optB86b-vdW on r2SCAN geometries run on CHf in #225, Al_C, element-rich limits at μi = μi(pure element) or where a vacancy formation energy reaches zero, other compounds neglected (remark: not checked against measurements) finished: dissolution energy of Al from bulk Al (Hf-rich) = 3.48 eV, dissolution energy of Al from bulk Al (C-rich) = 4.90 eV
RPBE on r2SCAN geometries run on N6Ta5 in #193, Ag_Ta, lowest-energy inequivalent site (remark: not checked against measurements) finished: Ag impurity formation energy, referenced to bulk Ag and bulk Ta = 3.59 eV
r²SCAN run on an extra Ti atom in amorphous Ta50Si20N30, relaxed from the largest voids, mean over sites (remark: not checked against measurements; a learned potential made the glass; an estimate, as the glass settled further at some sites) finished: heat of solution relative to bulk Ti = -1.02 eV
DD-PBE0 on r2SCAN geometries run on an extra Pt atom in hydrogenated amorphous silicon nitride (SiN:H) with 20% H, charge +2, Fermi level at mid-gap, mean over cells' lowest sites (remark: not checked against measurements; the glass is a bond-switching model; the glass settled further in some cells; charge or spin leaves the guest in some cells; this method may prefer other sites) finished: solution energy relative to a free Pt atom = -1.63 eV
PBEsol on r2SCAN geometries run on NNb in #187, Os_N (remark: not checked against measurements; may not be converged with the cell's size) finished: Os impurity formation energy, referenced to bulk Os and N2 = 11.13 eV
PBEsol on r2SCAN geometries run on Pt atom dissolved interstitially in amorphous TaC, relaxation started from the biggest holes in the network, averaged over sites (remark: not checked against measurements; a learned potential made the glass; the glass settled further at some sites) finished: heat of solution relative to bulk Pt = -0.90 eV
RPBE on r2SCAN geometries run on Si2Ti in #63, In_Si, most stable of the symmetry-inequivalent sites, chemical-potential limits from the pure elements or the onset of spontaneous vacancies, other compounds neglected (remark: not checked against measurements) finished: dissolution energy of In from bulk In (Ti-rich) = 0.70 eV, dissolution energy of In from bulk In (Si-rich) = 1.39 eV
r²SCAN run on TaC in Fm-3m, Re on Ta's site (remark: not checked against measurements) finished: Re impurity formation energy, referenced to bulk Re and bulk Ta = 2.94 eV
optB86b-vdW on r2SCAN geometries run on CZr in #225, Au_Zr, element-rich limits at μi = μi(pure element) or where a vacancy formation energy reaches zero, other compounds neglected (remark: not checked against measurements) finished: dissolution energy of Au from bulk Au (Zr-rich) = 6.10 eV, dissolution energy of Au from bulk Au (C-rich) = 4.92 eV
PBEsol on r2SCAN geometries run on Ir atom dissolved interstitially in amorphous Y2O3, q = +1, midgap Fermi level, mean over the most stable site in each supercell (remark: not checked against measurements; a learned potential made the glass; the glass settled further in some cells) finished: heat of solution relative to bulk Ir = 1.68 eV, solution energy relative to a free Ir atom = -6.70 eV
optB86b-vdW on r2SCAN geometries run on CNTi2 in #141, Fe_N, atomically ordered alloy (remark: not checked against measurements) finished: Fe impurity formation energy, referenced to bulk Fe and N2 = 6.74 eV
r²SCAN run on NTa in #189, C_i, most stable site, C takes a site of N and pushes that atom out, C next to 5 Ta, host N displaced off the lattice sites, C taken from diamond (remark: not checked against measurements; the lowest interstitial has a host atom off its site, which may take a high barrier to reach; in the undisturbed crystal it would dissolve less, bind to vacancies much more strongly and perhaps move faster) finished: dissolution energy neglecting zero-point vibrations = 1.97 eV